First-principles data

crystal  space group  method  result
K3SiS3  C2/m  r2SCAN+rVV10 shifted to the HSE06 gap  refractive index in the long-wavelength limit 1.93; electronic dielectric constant 3.71; refractive index at 589 nm 1.99; zero-frequency electronic birefringence Δn(0) 0.056; optical birefringence at 589 nm 0.061; νd 21
Ba₂MnTaO₆  C2/c  r2SCAN+U shifted to the HSE06 gap  refractive index in the long-wavelength limit 2.18; electronic dielectric constant 4.77; refractive index at 589 nm 2.30; zero-frequency electronic birefringence Δn(0) 0.025; optical birefringence at 589 nm 0.059; photon energy at which the direct absorption coefficient reaches 1 μm⁻¹ 2.77 eV
Rb₂In₄O₇  P3̄1m  r2SCAN shifted to the HSE06 gap  refractive index in the long-wavelength limit 1.90; electronic dielectric constant 3.63; refractive index at 589 nm 1.96; zero-frequency electronic birefringence Δn(0) 0.050; optical birefringence at 589 nm 0.059; νd 19
AlBS₃  Cmc2₁  r2SCAN+rVV10 shifted to the HSE06 gap  refractive index in the long-wavelength limit 2.39; electronic dielectric constant 5.73; refractive index at 589 nm 2.48; zero-frequency electronic birefringence Δn(0) 0.125; optical birefringence at 589 nm 0.140; νd 24
C14H15N3O5S2  P1  r2SCAN+rVV10 shifted to the HSE06 gap  refractive index in the long-wavelength limit 1.77; electronic dielectric constant 3.14; refractive index at 589 nm 1.82; zero-frequency electronic birefringence Δn(0) 0.242; optical birefringence at 589 nm 0.284; νd 20
LiAcNH  P4/nmm  r2SCAN shifted to the HSE06 gap  refractive index in the long-wavelength limit 2.48; electronic dielectric constant 6.13; refractive index at 589 nm 2.69; zero-frequency electronic birefringence Δn(0) 0.111; optical birefringence at 589 nm 0.089; photon energy at which the direct absorption coefficient reaches 1 μm⁻¹ 1.90 eV
12H-Na₂Ba₆Ru₂V₂O₁₇  -  r2SCAN shifted to the HSE06 gap  refractive index in the long-wavelength limit 2.05; electronic dielectric constant 4.22; refractive index at 589 nm 2.14; zero-frequency electronic birefringence Δn(0) 0.072; optical birefringence at 589 nm 0.103; νd 13
NiPdO₃  C2/c  r2SCAN+U shifted to the HSE06 gap  refractive index in the long-wavelength limit 2.93; electronic dielectric constant 8.58; refractive index at 589 nm 3.36; zero-frequency electronic birefringence Δn(0) 0.171; optical birefringence at 589 nm 0.116; photon energy at which the direct absorption coefficient reaches 1 μm⁻¹ 1.82 eV